## Ru [P63/mmc], P trapped at a vacancy, P next to 12 Ru
PBEsol on rescaled r²SCAN geometries results
remark: not checked against measurements; the small cell strains the interstitial, raising its energy
binding energy of interstitial P to the vacancy (positive if they attract, without zero-point energy): 6.39 eV
binding energy of interstitial P to the vacancy (positive if they attract, with zero-point energy from r2SCAN): 6.46 eV